Computed values

formula; symmetry; system; functional; remark; result
α-aluminum(III) oxide; -; palladium substitutional on aluminum, net spin 1 μB at charge 0 and 2 μB at charge -1; HSE; such values missed their lab check; "relaxation energy in charge state 0, from the equilibrium geometry of charge state -1 1.36 eV; Huang–Rhys factor in charge state 0, starting from the geometry of charge state -1 20; effective phonon energy ħΩ in charge state 0, along the 0/-1 configuration coordinate 58 meV; relaxation energy in charge state -1, from the equilibrium geometry of charge state 0 1.49 eV; Huang–Rhys factor in charge state -1, starting from the geometry of charge state 0 23; effective phonon energy ħΩ in charge state -1, along the 0/-1 configuration coordinate 56 meV"
initially bare monoclinic HfO2(-111), after replacing 10.7 O per nm² by S; -; reaction O(surface) + H2S(g) → S(surface) + H2O(g), 1.31 nm² cell; HSE06//r2SCAN+rVV10; "not checked against measurements; a rebuilt layer, which a real surface needn't reach"; "average ΔE of reaction over the coverage range from zero to the present coverage 0.49 eV; mean ΔE_rxn from 6.9 nm⁻² up to this coverage 0.96 eV"
polar orthorhombic (Pca21) ZrO2 with Pb on 3.12% of the cation sites and compensating vacancies on 1.56% of the O sites; -; stress-free, one quasi-random Zr31PbO63 cell, uniform polarization reversal with the polar and spacer layers swapping roles; r2SCAN+rVV10; not checked against measurements; "ferroelectric switching barrier 49.7 meV per formula unit; energy of the polarization-reversed state with respect to the starting state, for a fixed dopant arrangement 26.1 meV per formula unit; P_s along c (ΔP/2) 49.6 μC cm⁻²"
the gas-phase reaction HCOOH → COOH + H; -; -; r2SCAN+rVV10//PBE0-D3(BJ); not checked against measurements; ΔH_298K of reaction 393.5 kJ/mol
reaction Pt(MeCp)* → Pt* + (MeCp)* on Si-terminated PtSi(011) (axes b < a < c); -; -; harmonic transition-state theory on r2SCAN+rVV10//rev-vdW-DF2; "the same calculation in rev-vdW-DF2 missed its lab check on barriers; the saddle is mainly another motion than the bond's breaking"; "log10 of the forward rate constant in s⁻¹ at 200 °C 6.4; log10 of the forward rate constant in s⁻¹ at 300 °C 7.6; log10 of the forward rate constant in s⁻¹ at 400 °C 8.4; log10 of the reverse reaction rate per site in s⁻¹ at unit coverages and 300 °C 11.0"
indium gallium oxide (amorphous, 3 In per 1 Ga); -; "In atom (with a share of the trapped electrons; neighbours O at 2.11, 2.20, 2.24 and 2.31 Å; nearest metal In at 2.71 Å; 4.65 Å from the defect) at an O vacancy holding one H (charge -1; as H on metal; the missing O was bonded to 2 In and 2 Ga; nearest metals Ga at 2.0 Å, In at 2.2 Å, In at 2.4 Å, Ga at 2.5 Å and Ga at 3.3 Å)"; r²SCAN; "not checked against measurements; a learned potential made the glass; it may ionize in a larger cell; metals trap two of the electrons, and in HSE06 such forms are almost never as stable as charge +1; includes a lasting rearrangement of the glass; without the cell's charged background, about 0.2 eV higher per unit of positive charge; with the core hole its sign may differ"; "In 1s BE shift (initial state only) vs. mean In BE of the defect-free film -0.15 eV; In 1s BE shift (initial state only, same atom, defective minus pristine) -0.35 eV"
fluorinated wurtzite ZnO(10-10) with 11.9 F/nm²; -; reaction Zn(PMe3)2* + 2 F* → Zn vacancy + ZnF2(PMe3)2(g) at a top Zn atom (originally bonded to 4 F and 1 O), 1.34 nm² cell; HSE06-D3(BJ)//r2SCAN+rVV10; "not checked against measurements; a state may be metastable; the surface is metastable, as it has a lower form"; energy cost of releasing the etch product from the surface into the gas phase 3.63 eV
InGaZnO4 (amorphous, quench rate = 3 K/ps); -; "Ga atom (bonded to 4 O; 2.94 Å from the defect) at an O vacancy (charge +2; the missing O was bonded to 2 In and 1 Zn; nearest metals In at 2.2 Å, Zn at 2.5 Å, Ga at 2.9 Å, In at 3.4 Å and Zn at 3.5 Å)"; HSE06 on r2SCAN geometries; "such values missed their lab check; a learned potential made the glass"; ⁷¹Ga quadrupole coupling constant (C_Q) -15.1 MHz
one-monolayer-thick SnS nanosheet adopting the SnS structure type; -; at +2% strain along the zigzag axis with the other axis held, in a form with the polar displacement turned along the zigzag axis, on the polar form's lattice; r2SCAN+rVV10; not checked against measurements; ΔE vs. the polar structure 101.87 meV per 4-atom cell
gallium zinc oxide (amorphous, 1 Ga per 1 Zn); -; "Ga atom (neighbours O at 1.82, 1.83, 1.88 and 1.88 Å; nearest metal Ga at 3.01 Å; 4.22 Å from the defect) at an O vacancy (charge +1; the missing O was bonded to 2 Ga and 2 Zn; nearest metals Ga at 1.9 Å, Zn at 1.9 Å, Zn at 2.5 Å, Zn at 3.0 Å and Ga at 3.1 Å)"; HSE06 on r2SCAN geometries; "not checked against measurements; a learned potential made the glass; this method's Ga and In couplings were 30 to 70% too small in two measured radicals; the isotropic part lacks core polarization; this form is never the stable one in HSE06"; "A_iso(⁶⁹Ga) 88.0 MHz; smallest-magnitude principal value of the ⁶⁹Ga hyperfine tensor 83.0 MHz; principal ⁶⁹Ga hyperfine coupling constant of intermediate magnitude 84.0 MHz; ⁶⁹Ga hyperfine tensor eigenvalue of greatest magnitude 96.0 MHz"
Ru(0001) with 4.0×10¹⁴ O/cm² on its terrace; -; etch step *RuO + *O → RuO2(g) (the Ru is an adatom, and takes O from the terrace), 1.01 nm² cell; transition-state theory on RPBE//r2SCAN+rVV10; "not checked against measurements; the products lie above the transition state"; "log10 of the rate constant for crossing the barrier (in s⁻¹) at 25 °C 5.8; log10 of the rate constant for crossing the barrier (in s⁻¹) at 250 °C 8.9; log10 of the rate constant for crossing the barrier (in s⁻¹) at 600 °C 10.6"
free-standing (101) slab of tetragonal (P42/nmc) Hf0.5Zr0.5O2 with 5 cation layers; -; indexed on a 3.6 × 3.6 × 5.2 Å cell, Hf and Zr in alternate planes, with 3 HCl taken up on each face per 45 Å² cell; r2SCAN+rVV10; not checked against measurements; parent bulk phase energy with the monoclinic (P21/c) bulk set to zero 94.9 meV per cation
gaseous GeCl3I; -; name: trichloroiodogermane; ωB97M-V//ωB97X-D3(BJ); not checked against measurements; "adiabatic ionization energy 9.82 eV; EA (adiabatic) 2.27 eV"
zinc-blende GeSi; F-43m; Nb on Ge's site, ordered model, charge -1, 2 unpaired electrons, no free-carrier scattering, 1e20 defects/cm³; PBEsol (partly with r2SCAN force constants) + T-matrix and Boltzmann transport; "the same calculation in r2SCAN missed its lab check on dopants that give free carriers; leaves out scattering by the defect's spin or reorientation; from a small supercell, whose images affect the defect strongly; the real, disordered material conducts heat much less well"; "mean inverse phonon lifetime at 0.5 THz from the defect mass difference alone 0.00095 ns⁻¹; mean inverse phonon lifetime at 1 THz from the defect mass difference alone 0.018 ns⁻¹; mean inverse phonon lifetime at 1.5 THz from the defect mass difference alone 0.12 ns⁻¹; mean inverse phonon lifetime at 2 THz from the defect mass difference alone 0.86 ns⁻¹; mean inverse phonon lifetime at 3 THz from the defect mass difference alone 7.1 ns⁻¹; mean inverse phonon lifetime at 4 THz from the defect mass difference alone 5.3 ns⁻¹"
(10-10) surface of AlN with one NH2 group bonded to each outermost aluminum and one hydrogen atom to each outermost nitrogen; -; "band of the C-H stretch of CH2 bonded to C and N (the 2nd highest in wavenumber of 3 such; one mode per cell) at the reacting site after the step N-H* + Hf(NEtMe)4 → N-Hf(NEtMe)3* + HNEtMe, 0.9 nm² cell"; GGA-PBEsol; the product may have lower forms; ⟨d⟩ of the stretching bonds 1.111 angstrom
hydroxylated α-quartz SiO2(0001) (9.7 geminal silanols/nm²); -; etch step (*O)2SiF(OH) + HF(g) + NH3(g) → (*O)2SiF2 + H2O(g) + NH3(g) (HF replacing OH, with NH3 as the proton's relay), 1.44 nm² cell; r2SCAN+rVV10; -; "calculated E_g of the thin slab before reaction, surface states included 6.26 eV; calculated thin-slab band gap including surface states after the reaction step and removal of any gaseous product 6.22 eV"
O2 molecule at an interstitial site in amorphous InGaZnO with an In:Ga:Zn ratio of 1:1:4; -; at a site beside a void where it rests at charge 0 as a triplet O2 molecule, with O bonded to no metal, and O bonded to Zn at 2.30 Å; r²SCAN; "a learned potential made the glass; not checked against measurements, and a related check on crystals missed; one site in one model; includes a lasting rearrangement of the glass"; "(0/2−) level's depth below the conduction band minimum 0.33 eV; (0/1−) level's depth below the conduction band minimum 0.48 eV; (1−/2−) level's depth below the conduction band minimum 0.19 eV"
gas-phase oxidative addition Rh(C2H4)2(acac) + HCl → RhH(C2H4)2(acac)Cl; -; acac: acetylacetonate; ωB97X-D3(BJ); -; "reaction entropy ΔS_r (298 K, 1 bar) -135.9 J/(mol K); ΔZPE_rxn 8.1 kJ/mol"
protolytic elimination of HCl from MoO2Cl2 + HCOOH to form MoO2(HCOO)Cl in the gas phase; -; -; transition-state theory with Eckart tunneling on PW6B95-D3(BJ)//ωB97X-D3(BJ); the same calculation in ωB97M-V missed its lab check on rates; "log₁₀[k_∞(100 °C)/(cm³ molec⁻¹ s⁻¹)] -19.3; log₁₀[k_∞(200 °C)/(cm³ molec⁻¹ s⁻¹)] -18.3; log₁₀[k_∞(300 °C)/(cm³ molec⁻¹ s⁻¹)] -17.6; log₁₀[k_∞(400 °C)/(cm³ molec⁻¹ s⁻¹)] -17.1"
splitting of adsorbed CHNH2 into adsorbed CHNH and one hydrogen adatom on the silicon-terminated (10-11) plane of hexagonal MoSi2; -; -; rev-vdW-DF2; not checked against measurements; surface reaction energy ΔE, each adsorbate in its own cell -0.64 eV
wz-Al0.75Sc0.25N with a cation-site B concentration of 8.33%; -; (0001) film at -3% biaxial strain, one quasi-random Al32Sc12B4N48 cell, lowest unconstrained path found for polarization reversal in 48 formula units; r2SCAN+rVV10; not checked against measurements; ferroelectric switching barrier 55.5 meV per formula unit
monoclinic zirconium(IV) oxide; -; calcium substitutional on zirconium, charge -2; r²SCAN; -; "avg. Bader charge (2 Zr sites, 3.5 Å from defect center) 2.66 e; net Bader charge of one oxygen atom located 3.6 Å from the centre of the defect -1.30 e; net Bader charge of one zirconium atom located 3.9 Å from the centre of the defect 2.63 e"
molybdenum (Mo); Im-3m, #229; cleavage on the (100) plane, cut between atomic planes 1.58 Å apart; r²SCAN; r2SCAN probably overstates the clean faces' magnetism; "unrelaxed E_sep (opening δ = 0.15 Å) 0.175 J/m2; unrelaxed E_sep (opening δ = 0.3 Å) 0.609 J/m2; unrelaxed E_sep (opening δ = 0.45 Å) 1.179 J/m2; unrelaxed E_sep (opening δ = 0.6 Å) 1.807 J/m2; unrelaxed E_sep (opening δ = 0.68 Å) 2.154 J/m2; unrelaxed E_sep (opening δ = 0.8 Å) 2.674 J/m2"
NH2- and NH-covered beta-phase Si3N4(0001) (6.0 and 6.0 per nm², respectively); -; "Cl atom (in BCl2; bonded to B; one of 2 alike) of the adsorbed product of the step N-H* + BCl3 → N-BCl2* + HCl, coverage 0.67 per nm²"; PBEsol ΔSCF on r2SCAN+rVV10 geometries; "its lab check passed, but had no case like this; the product may have lower forms"; Cl 2p3/2 XPS peak position on a binding-energy scale zeroed at the adsorbate-free surface's vacuum level and calibrated with one measured line 204.14 eV